First-principles data

compound & case & functional & remark & ⟨ICOHP⟩ of intact Si–Si back bonds, before modification, surface Si sites taking up 1 added Cl [eV] & mean ICOHP per intact Si–Si back bond in the modified surface, surface Si carrying 1 added Cl [eV] \\
\hline
Cl-terminated Si(111) (one Cl per top Si atom) with 1.7 Cl per nm² additionally adsorbed & A = 1.15 nm² per surface cell & r²SCAN+rVV10 & a rebuilt layer, which a real surface needn't reach; from a provisional projection & -5.52 & -5.71 \\